Compound, System, Method, Computed energy gap (at the transition state) [eV]
Pca2₁ Hf0.25Zr0.75O2 with an uncompensated oxygen-vacancy concentration of 3.12% of the O sublattice, "fully relaxed, one Zr24Hf8O62 SQS, uniform shift-across (SA) switching path through Pbcm, O passing through the cation planes", HSE06 on r²SCAN+rVV10 geometries, 2.6